Simulation summary

| Compound | Symmetry | System | Functional | Remark | Defect formation enthalpy ΔH_f [eV] |
|---|---|---|---|---|---|
| orthorhombic SnCdKCs | Amm2 | neutral antisite Cd on the Sn sublattice (site 2 of 2), supercell size: 32 atoms, reference: pure elements | PBEsol+D3 | doubtful: it includes the strain energy of another functional's geometry | 1.45 |
| monoclinic In6NPAs4 | C2 | neutral antisite P on the As sublattice (site 2 of 4), supercell size: 36 atoms, reference: pure elements | r²SCAN+D4 | - | 0.04 |
| monoclinic Zn5MgO6 | Pm | neutral F interstitial, supercell size: 24 atoms, reference: pure elements | PBEsol | - | -0.16 |
| tetragonal PtRhIr2 | P4/mmm | neutral antisite Pt on the Rh sublattice, supercell size: 32 atoms, reference: pure elements | MACE-MPA-0 (machine-learned potential) | - | 0.26 |
| monoclinic Al2Ga6P3As5 | Pm | neutral vacant P site (site 2 of 3), supercell size: 32 atoms, reference: pure elements | SCAN+rVV10 | doubtful: it includes the strain energy of another functional's geometry | 3.76 |
| orthorhombic NpNaCO5 | Pmn21 | neutral vacant O site (site 3 of 4), supercell size: 32 atoms, reference: pure elements | MS1 | doubtful: it includes the strain energy of another functional's geometry | 5.75 |
| trigonal AlInAsSb | P3m1 | neutral vacant Al site, supercell size: 36 atoms, reference: pure elements | HSE06 | doubtful: it includes the strain energy of another functional's geometry | 3.61 |
| orthorhombic InWO4 | Cmmm | neutral antisite In on the W sublattice, supercell size: 24 atoms, reference: pure elements | r²SCAN | - | 0.36 |